Calculated properties

Formula & System & Theory & Remark & Result \\
\hline
Si$_{0.25}$Ge$_{0.75}$(001) slab with 2×1 reconstruction and H passivation of the remaining surface sites & band of the symmetric Si-B stretch of BH2 bonded to two Si (one mode per cell) at the reacting site after the step B2H6(g) → BH3* + BH3(g) (at the two atoms of one dimer (bare Si and bare Si)), 2.5 nm² surface cell & GGA-PBEsol & the product may have lower forms & mean length of the stretching bonds 2.059 Å \\
amorphous indium-gallium oxide (1:2 In:Ga) & O atom (bonded to 1 In and 2 Ga at 1.84 to 2.11 Å), pristine, quenched model 5 & HSE06 on r2SCAN geometries & such values missed their lab check; a learned potential made the glass & quadrupole coupling C_Q of ¹⁷O 4.57 MHz \\